Calculated properties

formula	symmetry	system	method	result
Ba3HfTi2O9	P4/mmm	-	SevenNet-l3i5 (machine-learned potential)	lowest zone-center optical phonon frequency (negative if imaginary) -281.6 cm-1
rock-salt NZr	No. 225	uniaxially strained by +1.5% along [001], zero transverse strain	DFT-PBEsol	lowest zone-center optical phonon frequency (negative if imaginary) 460.1 cm-1
zinc-blende GeSi	-	biaxial ε_∥ = -1.2%, (110) plane	DFT (LDA)	lowest zone-center optical phonon frequency (negative if imaginary) 420.9 cm-1
AsBiGaIn	No. 25	-	RPBE	lowest zone-center optical phonon frequency (negative if imaginary) 37.78 cm-1
Cu2ScAlO4	P-3m1	-	PBE+U	lowest zone-center optical phonon frequency (negative if imaginary) 48.21 cm-1
2H-CSi	No. 186	-	rSCAN	lowest zone-center optical phonon frequency (negative if imaginary) 271.6 cm-1
cubic perovskite GeO₃Ti	-	-	MACE-MPA-0 (machine-learned potential)	lowest zone-center optical phonon frequency (negative if imaginary) -269.7 cm-1
Ni₃Zn	No. 221	-	SevenNet-l3i5 (machine-learned potential)	lowest zone-center optical phonon frequency (negative if imaginary) 170.7 cm-1
AsGa₄P₃	No. 115	at the lattice parameters of In₄P₃As	GFN1-xTB (tight binding)	lowest zone-center optical phonon frequency (negative if imaginary) 62.78 cm-1
GeO₄Si	No. 3	-0.5% uniaxial strain parallel to [001]	DFT-PBEsol	lowest zone-center optical phonon frequency (negative if imaginary) 62.24 cm-1; ε_∞ (isotropic average) 2.821; zero-frequency electronic refractive index (directional average) 1.679
CHgSeSi	-	freestanding sheet	PET-OMAD-S (machine-learned potential)	lowest zone-center optical phonon frequency (negative if imaginary) 67.88 cm-1
CGe₄Si₄Zr	No. 8	-	PET-MAD-S 1.6 (machine-learned potential)	lowest zone-center optical phonon frequency (negative if imaginary) 39.32 cm-1
Au2AgIn	P-6m2	-	PET-OMat-S (machine-learned potential)	lowest zone-center optical phonon frequency (negative if imaginary) 75.11 cm-1
GaInPSb	R3m	-1.6% uniaxial strain along [0001]	PET-MAD-S 1.6 (machine-learned potential)	lowest zone-center optical phonon frequency (negative if imaginary) 49.37 cm-1
Al₂Ga₃InSb₆	No. 156	-	SevenNet-0 (machine-learned potential)	lowest zone-center optical phonon frequency (negative if imaginary) 24.08 cm-1
Fe₂HfV	No. 225	-	DFT-PBEsol	lowest zone-center optical phonon frequency (negative if imaginary) 209.4 cm-1